{"formula": "In8IrLa2", "sg": "P4/mmm", "xc": "r²SCAN", "formation energy [eV/atom]": -0.56}
{"formula": "LaAlTa2O8", "sg": "C2", "xc": "HSE06", "computed smallest direct gap [eV]": 5.032}
{"formula": "ZrHf2SSe5", "sg": "P3m1", "case": "(0001) plane strained biaxially by -0.8%", "xc": "LDA", "volume [Å³/atom]": 22.7}
{"formula": "FeMoB", "sg": "P-62m", "case": "at the lattice parameters of NbFeB", "xc": "PBEsol", "remark": "doubtful", "net magnetic moment [μB/atom]": 0.41}
{"formula": "ordered Cd0.75Hg0.25Te", "sg": "P3m1", "xc": "PBEsol", "density [g/cm³]": 6.337, "mean distance to the nearest neighbour [Å]": 2.813, "lattice constant a [Å]": 4.590, "lattice constant c [Å]": 15.05, "mean distance from the Te site to its 4 nearest neighbours [Å]": 2.815}
{"formula": "VO2", "sg": "I4_1/amd", "xc": "PBEsol", "density of states within about 0.2 eV of the Fermi level [states/eV per atom]": 0.627, "spin polarisation near the Fermi level [%]": 94.83, "largest spin moment on one atom [μB]": 1.049}
{"formula": "InGa2SbBi2", "sg": "P3m1", "xc": "PET-OMAD-S (machine-learned potential)", "elastic constant C44 [GPa]": 15.11, "Poisson's ratio (Hill average)": 0.308, "longitudinal speed of sound in a polycrystal [km/s]": 3.086, "transverse speed of sound in a polycrystal [km/s]": 1.626, "elastic Debye temperature [K]": 169.4}
{"formula": "NiCoGeSi", "sg": "Pmn2_1", "xc": "SevenNet-l3i5 (machine-learned potential)", "volume [Å³/atom]": 12.6}
{"formula": "Zr2NbO6", "sg": "I4/mmm", "case": "(110) biaxial strain, ε_∥ = +3.6%, ε_⊥ = 0", "xc": "PBEsol", "density of states within about 0.2 eV of the Fermi level [states/eV per atom]": 0.564, "energy relative to the unstrained cell [meV/atom]": 51.27, "mean in-plane stress, positive in tension [GPa]": 20.16}
{"formula": "VBr2", "sg": "P-3m1", "case": "on the lattice of VI2", "xc": "PBE+D3(BJ)", "mean distance to the nearest neighbour [Å]": 2.700, "mean distance from the Br site to its 3 nearest neighbours [Å]": 2.700}
{"formula": "CdZnO2", "sg": "R3m", "xc": "LDA", "remark": "without LO-TO splitting", "highest zone-center phonon frequency [cm-1]": 563}
{"formula": "orthorhombic Ba2SiO4", "sg": "Pnma", "case": "at 2 GPa", "xc": "HSE06@PBE", "computed band gap [eV]": 6.65}